At the BEEF-vdW level, the (100) surface of PtSn4 (space group P4/nbm) (9.7 Å film) (remark: doubtful: it includes the strain energy of another functional's geometry) shows a surface energy per unit area of 0.58 J m⁻².
According to DFT-r2SCAN, the (1 1 0) surface of monoclinic Ti4Ta2C5 (space group C2/m) (4.4 Å thick) has a work function φ of 3.15 eV.
At the DFT (LDA) level, the point defect Sn_Ge^× (site 6 of 6) in rhombohedral SnGe3 (space group R3m) (periodic cell with 32 atoms) shows a density of states N(E) averaged over approximately E_F ± 0.4 eV of 0.084 states/eV per atom.
At the DFT-HSE06 level, the point defect Br_S in orthorhombic AgCuS (space group Cmcm) (substituted fraction x = 1/8) (remark: doubtful: it includes the strain energy of another functional's geometry) shows a substitution energy of 1.61 eV.
According to DFT-r2SCAN, the point defect V_Cu^× in tetragonal CuIn2 (space group I4_1/acd) (periodic cell with 24 atoms) has a mean radial shift ⟨Δr⟩ of the defect's first neighbours (negative if inward) of -0.044 angstrom and a largest displacement of a host atom of 0.101 angstrom.
According to DFT-PBEsol, the (11-20) surface of rhombohedral Co3Cu5 (space group R-3m) (4.9 Å thick) has a density of states N(E) averaged over approximately E_F ± 0.2 eV of 0.882 states/eV per atom, a spin polarization near the Fermi level of -50.39 % and a largest on-site spin moment of 1.840 Bohr magnetons.
At the DFT-PBEsol level, Pb substituting for Au in Ra2AuInO4 (space group P4/mmm) (1 in 4) (remark: doubtful) shows a net spin magnetisation per cell of 0.333 Bohr magnetons and a largest on-site spin moment of 0.065 Bohr magnetons.
According to DFT-HSE06, the point defect V_Te^× in a sheet of Cr2PdTe6 (36-site supercell, all Δμ = 0 relative to the elemental phases) (remark: doubtful: it includes the strain energy of another functional's geometry) has a defect formation energy of 1.20 eV.
According to DFT-HSE06, the point defect Si_Te in tetragonal Bi2O2Te (space group I4/mmm) (substituted fraction x = 1/5) has a calculated widest gap in the density of states around E_F of 0.793 eV and a calculated ε(lowest unoccupied) − ε(highest occupied) of 0.793 eV.
At the rMS-RPBEl level, orthorhombic In3Se2S2 (space group Imma) shows a density of states N(E) averaged over approximately E_F ± 0.4 eV of 0.323 states/eV per atom.
At the HISS+SOC level, a nanosheet of orthorhombic BiNO4 (space group Aem2) (2-layer) shows a valence band maximum below the vacuum level of 9.89 eV.
According to DFT (LDA), the (1 0 0) surface of tetragonal MnNiCu2 (space group I4/mmm) (7.0 Å thick) has a density of states N(E) averaged over approximately E_F ± 0.2 eV of 0.681 states/eV per atom, a spin polarization near the Fermi level of -30.86 % and a largest on-site spin moment of 3.633 Bohr magnetons.
According to r²SCAN+rVV10, the point defect Mn_Cu in tetragonal Ca2YCu2 (space group P4/mbm) (substituted fraction x = 1/12) has a substitution energy of 0.77 eV.
At the r²SCAN+rVV10 level, Lu substituting for Y (15-fold site) in Y5Sb3 (space group P63/mcm) (1 in 20) shows a density of states N(E) averaged over approximately E_F ± 0.4 eV of 0.705 states/eV per atom.
According to GFN1-xTB (tight binding), the point defect Ag_Cu^× (site 1 of 2) in tetragonal AgCu2I4 (space group I-4) (periodic cell with 35 atoms) has a density of states N(E) averaged over approximately E_F ± 0.4 eV of 1.347 states/eV per atom.
According to DFT-PBEsol, the point defect Cr_i^× in orthorhombic CuInCrS4 (space group Imma) (periodic cell with 28 atoms) has a density of states N(E) averaged over approximately E_F ± 0.4 eV of 0.297 states/eV per atom, a spin polarization near the Fermi level of 68.04 %, a net spin magnetisation per cell of 14 Bohr magnetons and a largest on-site spin moment of 2.629 Bohr magnetons.
According to DFT-r2SCAN, monoclinic Pb2Sn2MgCdSe6 (space group C2) has a cell volume per atom of 26.4 Å³ per atom.
According to PET-OMat-S (machine-learned potential), the (010) surface of Ru2CoNiGe4 (space group Cm) (7.5 Å film) has a surface energy per unit area of 1.44 J m⁻².
At the HISS level, the point defect Zn_i^× in cubic ScNiZn3 (space group Pm-3m) (periodic cell with 30 atoms) shows a density of states N(E) averaged over approximately E_F ± 0.4 eV of 0.307 states/eV per atom.
According to DFT-r2SCAN, the (1 0 0) surface of tetragonal LuAu4 (space group I4/m) (9.9 Å thick) has a density of states N(E) averaged over approximately E_F ± 0.2 eV of 0.366 states/eV per atom.
According to DFT-r2SCAN, the (0 0 1) surface of monoclinic K2TeSe3 (space group P2_1/c) (18.8 Å thick) has a surface energy per unit area of 0.13 J m⁻².
According to DFT-r2SCAN, the point defect P_O (site 3 of 8) in monoclinic NbTi3O8 (space group Cm) (substituted fraction x = 1/24) has a substitution energy of 6.41 eV.
According to DFT-PBEsol, a (001) film of Pd2AuCu2 (about 9 Å thick ({110} on the underlying tetragonal axes), with Zn for the outermost Pd) has a ⟨d_NN⟩ of 2.522 angstrom, a thickness excluding van der Waals radii of 7.179 angstrom and a distance from a substituted site to the nearest host atom in the film of 2.474 angstrom.
According to DFT-r2SCAN, the (1 0 1) surface of tetragonal ZrPd5Zn4 (space group P4/mmm) (11.8 Å thick) has a surface energy per unit area of 1.71 J m⁻².